DFT results

Compound  Space group  Case  Theory  Remark  Result
CrFePd2Pt4  P4/mmm  -  MACE-MPA-0 (machine-learned potential)  -  incompressibility 216 GPa
TiIr2RhAl4  R-3m  (11-20) face, thickness t = 10.7 Å  r²SCAN  not the ground state  ⟨dNN⟩ 2.526 Å; z_max − z_min of the slab's atomic positions 9.400 Å; shortest nearest-neighbor distance 2.429 Å
CaYPd6  P4/mmm  -  r2SCAN+SOC  -  near-Fermi-level density of states (DOS, window half-width ≈ 0.4 eV) 0.660 states/eV per atom
Fe2Pt5Ni5  C2/m  neutral Pt vacancy (V_Pt) (next to 2 Fe, 7 Ni and 3 Pt), 36-atom supercell  SOGGA  -  near-Fermi-level density of states (DOS, window half-width ≈ 0.4 eV) 1.221 states/eV per atom; spin polarization near the Fermi level -37.99 %; total spin moment ms of the cell 32.92 μB; largest on-site spin moment 3.049 μB
FeIr2Pd  R-3m  (11-20) face, thickness t = 8.1 Å  GGA-PBEsol  -  net magnetic moment μ 0.6 μB/atom
Sr4Fe3IrSi4  P-4m2  neutral Fe vacancy (site 1 of 3), 24-atom cell  GGA-PBEsol  -  near-Fermi-level density of states (DOS, window half-width ≈ 0.4 eV) 0.803 states/eV per atom
BaVS3 (barium vanadium sulfide)  Cmc21  (110) face, thickness t = 5.7 Å  MACE-MPA-0 (machine-learned potential)  doubtful  surface energy σ 0.3 J m-2
Ag2Cu2Al3  R3m  neutral Cu vacancy (V_Cu) (next to 6 Al and 6 Cu), 28-atom supercell  r²SCAN  -  average displacement of first-nearest-neighbor atoms away from the defect site -0.019 Å; maximum change in position of a host atom 0.068 Å
ilmenite-type CuVO3  R-3  Ru substituting for Cu, 1 in 8  r²SCAN  -  unit-cell parameter a 4.943 Å; cell length c 14.01 Å; avg. dopant–NN distance (6 neighbors) 2.048 Å; relative change in volume per atom 0.209 %
EuAl2Ge2  P-3m1  (11-20) face, thickness t = 4.2 Å  GGA-PBEsol  -  surface energy σ 1.0 J m-2
La6GeSe5  C2/m  -  GGA-PBEsol  -  incompressibility 73 GPa
Pb4SnSe2Te3  Imm2  (010) face, thickness t = 9.5 Å  GGA-PBEsol  -  electron affinity χ 3.8 eV